| crystal | symmetry | system | method | result |
|---|---|---|---|---|
| AlGaB2N4 | Cm | (100) biaxial strain, ε∥ = -2.4%, ε⊥ = 0 | TM | E_strain 21.16 meV/atom; half-trace of the in-plane stress tensor (compression negative) -17.67 GPa |
| SnNb2O6 | C2/c | -3.6% uniaxial strain along [100] | r²SCAN+D3(BJ) | E_strain 7.825 meV/atom; uniaxial stress σ (positive in tension) -5.362 GPa |
| BeZnSe2 | P3m1 | -4.5% uniaxial strain along [0001], other dimensions held | DFT (PBEsol) | E_strain 21.04 meV/atom; uniaxial stress σ (positive in tension) -7.739 GPa |
| rock-salt TaC | Fm-3m | -1.5% uniaxial strain along [111] | PET-MAD-S 1.6 (machine-learned potential) | E_strain 1.931 meV/atom; uniaxial stress σ (positive in tension) -3.574 GPa |
| Ge2Si | Imm2 | -1.5% [001] uniaxial strain | GFN1-xTB (tight binding) | E_strain 1.215 meV/atom; uniaxial stress σ (positive in tension) -1.089 GPa |
| Hg3BeTeS3 | R3m | [1-100] axis strained by -2.4%, remaining dimensions unchanged | mBEEF | E_strain 3.439 meV/atom; uniaxial stress σ (positive in tension) -1.777 GPa |
| In2BaTeSe3 | C2 | (100) biaxial strain, ε∥ = -3%, ε⊥ = 0 | PET-OMat-S+D3(BJ) (machine-learned potential) | E_strain 12.16 meV/atom; half-trace of the in-plane stress tensor (compression negative) -2.177 GPa |
| MgPb2I6 | C2/m | -3% uniaxial strain along [010] | rVV10 | E_strain 2.859 meV/atom; uniaxial stress σ (positive in tension) -0.791 GPa |
| Si3Ge7 | R3m | -1% (0001) biaxial strain | PET-OMat-S (machine-learned potential) | E_strain 2.372 meV/atom; half-trace of the in-plane stress tensor (compression negative) -1.693 GPa |
| ScI3 | R-3 | +1.5% (0001) biaxial strain | DFT-LDA | E_strain 1.932 meV/atom; half-trace of the in-plane stress tensor (compression negative) 0.602 GPa |
| t-ZrO2 | - | +3% [100]/[001] shear strain | DFT (PBEsol) | E_strain 0.996 meV/atom; shear stress 0.918 GPa |
| NiTi | P21/m | +2.4% shear strain between [100] and [010] | PET-OMat-S (machine-learned potential) | E_strain 1.920 meV/atom; shear stress 1.857 GPa |
| CaF2 | Fm-3m | +3% biaxial strain in the (110) plane | DFT-LDA | E_strain 11.38 meV/atom; half-trace of the in-plane stress tensor (compression negative) 4.512 GPa |
| Sn2PbMgTe4 | P2/m | +4.5% (001) biaxial strain | DFT (PBEsol) | E_strain 21.72 meV/atom; half-trace of the in-plane stress tensor (compression negative) 2.473 GPa |
| TlCs3F4 | R3m | +1% (0001) biaxial strain | DFT (PBEsol) | E_strain 0.498 meV/atom; half-trace of the in-plane stress tensor (compression negative) 0.308 GPa |
| Pt2TiZrSi2 | P-4m2 | -1.5% (001) biaxial strain | LAK | E_strain 5.874 meV/atom; half-trace of the in-plane stress tensor (compression negative) -3.515 GPa |